DFT results

crystal	space group	system	functional	remark	theoretical minimum direct energy gap [eV]
NSe2O	P-1	2 GPa	HSE06+D3(BJ)	-	1.843
RuIn3	P42/mnm	-	DFT-HSE06	-	1.090
InBPSb	R3m	-	DFT-PBEsol	-	0.650
tetragonal LaVO4	I41/amd	-	DFT-HSE06	-	4.679
Lu4S4TeSe	C2/m	constrained to the Y4S4TeSe lattice	DFT-HSE06	-	2.970
NaCl-type CaTe	-	(001) biaxial strain, ε = -3.6%	GW (G0W0@PBE)	-	3.682
InO	Immm	-	DFT-PBEsol	-	0.592
Hf2TiSiO8	I-4m2	9 GPa	DD-r2SCANH	-	6.704
AgIn2AsS2	I-4m2	-	evGW@r2SCAN	-	0.699
ScCu2GaO4	P-3m1	12 GPa	MS2	-	2.288
MgSF	C2/m	-	PBEsol+D3	doubtful: the gap is so narrow that the bands may be crossed or inverted	0.037
GaBNAs	P-6m2	(0001) biaxial strain, ε = -1%	evGW@r2SCAN	-	0.584